Calculated properties

KMoBr6 (C2/c); r2SCAN+U+rVV10; first-neighbor distance r(Mo–Br) 2.49 Å; first-neighbor distance r(K–Br) 3.30 Å
La2GaTe (Cmcm, orthorhombic); r2SCAN+rVV10; magnetization M 0.00 Bohr magnetons per atom
MgZrN2 (R-3m, rhombohedral); DFT (r2SCAN); η_Q(N) 0.00; magnitude of the N quadrupole coupling constant 0.085 MHz; highest zero-field quadrupole resonance frequency of the N nuclei 0.064 MHz
Ba2CaGa (P4/mmm, tetragonal); DFT (r2SCAN); single-crystal elastic constant C11 34.1 GPa; single-crystal elastic constant C12 9.2 GPa; single-crystal elastic constant C13 11.2 GPa; single-crystal elastic constant C33 20.4 GPa; single-crystal elastic constant C44 12.8 GPa; single-crystal elastic constant C66 13.6 GPa